First-principles data

## CaPdIn [P-62m]
r2SCAN+rVV10 results
density: 6.52 g/cm³
energy above competing phases: 23 meV/atom
cohesive energy: 3.84 eV/atom
states at Fermi level: 0.60 per eV per atom

## InZr4N3 [P63/mmc], (10-12) surface
r²SCAN results
surface energy: 1.94 J/m2

## CoAl2 [Fd-3m]
r²SCAN results
shear modulus: 85 GPa
Young's modulus: 212 GPa

## Sc2GeTe4 [C2/m], temperature: 300, bands: hse06, carriers: holes, doping: 19
r2SCAN's bands fitted to HSE06's (with spin-orbit coupling) results
band gap of the bands used, in HSE06 with spin-orbit coupling: 1.15 eV

## La2In [P63/mmc], (11-20) surface
PBEsol results
surface energy: 0.80 J/m2

## La2Y2As3S [Cmmm]
r²SCAN results
net moment: 0.00 μB/atom

## CdAu2O4 [I4_1/amd]
r2SCAN+U results
energy of formation: -0.52 eV/atom

## Zr4Ga5 [I4/mmm]
isotropic Eliashberg theory in r2SCAN results
superconducting temperature by isotropic Eliashberg theory: 0.6 K

## Be2SnGeP4 [I-4]
r²SCAN results
electronic permittivity by r2SCAN: 9.74

## MnP-type MoAs
PBEsol results
volume: 15.9 Å³/atom

## AgAlSnSe4 [I-4]
perturbation theory (r2SCAN) results
electronic permittivity, as AMSET was given it: 6.9

## zircon-type NbBO4
MPB, on r2SCAN with the gap of HSE06 results
least pitch of two waveguides at 450 nm: 595 nm

## Ag2Au7 [P-31m]
r²SCAN results
density: 16.85 g/cm³
energy above competing phases: 12 meV/atom
cohesive energy: 3.34 eV/atom
states at Fermi level: 0.26 per eV per atom

## Li3ScBi2 [P-3m1], (0001) surface
r²SCAN results
ionization energy: 3.08 eV

## K2TeSe3 [P2_1/c]
r2SCAN+rVV10 results
lattice thermal conductivity along a at 300 K by the Boltzmann equation in r2SCAN: 0.37 W/(m K)
lattice thermal conductivity along b at 300 K by the Boltzmann equation in r2SCAN: 0.83 W/(m K)
lattice thermal conductivity along c at 300 K by the Boltzmann equation in r2SCAN: 0.56 W/(m K)
free path beyond which half of the heat is carried at 300 K by the Boltzmann equation in r2SCAN: 4.4 nm
mean lattice thermal conductivity with one isotope of each element at 300 K by the Boltzmann equation in r2SCAN: 0.59 W/(m K)
share of the heat-carrying phonons' scattering that is by four-phonon collisions at 300 K by the Boltzmann equation in r2SCAN: 17.0 %

## YZrNi2P2 [P6_3/mmc]
r²SCAN results
product of λ and the phonons' mean square energy in r2SCAN, with any correction for spin-orbit coupling: 143 meV²
logarithmic mean energy of the phonons that couple in r2SCAN, with any correction for spin-orbit coupling: 17.0 meV

## BaFe2O4 [P6_3]
r²SCAN results
theoretical band gap: 2.60 eV

## TbMoFe11 [Imm2]
r2SCAN+DMFT at 600 K with a fixed double counting results
resistivity's change with a tenth of the assumed scattering rate: 7 %
paramagnet's electronic thermal conductivity at 600 K by DMFT: 15.3 W/(m K)

## TlPr3O6 [Cmc21]
r²SCAN results
shear modulus: 49 GPa
Young's modulus: 130 GPa

## Ti5Ru3 [P4/mmm]
r²SCAN results
net moment: 0.00 μB/atom

## Cu2MgIn2S5 [Cm]
r²SCAN results
density: 4.18 g/cm³
energy above competing phases: 23 meV/atom
cohesive energy: 3.73 eV/atom

## HoRh6Ge4 [P-6m2]
r²SCAN results
volume: 15.3 Å³/atom

## MgCd2Te3 [Cc]
r²SCAN results
electronic permittivity: 6.44

## RuBe4 [I4/m]
r²SCAN results
shear modulus: 102 GPa
Young's modulus: 252 GPa